Calculated properties

Compound & Case & Functional & Remark & Log10 of the equilibrium constant at 25 °C \\
\hline
complexation reaction [Hf(OH)4(H2O)2] + C4H7NO4 ⇌ [Hf(C4H5NO4)(OH)2(H2O)3] + H2O in aqueous medium & ligand, in any protonation state: iminodiacetate & ωB97M-V/C-PCM//B3LYP-D4 with no outer waters & not checked against measurements, and ωB97M-V/SMD's mean absolute error on binding constants is 9.3 log units & 13.7 \\
substitution step from [TaO(C2H4NO2)(OH)3]⁻ to [TaO(C2H4NO2)2(OH)2]⁻ in water (C2H5NO2 consumed, H2O released) & ligand, in any protonation state: glycinate & r2SCAN-D4/SMD//B3LYP-D4 with 12 explicit outer waters & not checked against measurements, and ωB97M-V/SMD's mean absolute error on binding constants is 2.5 log units & -0.3 \\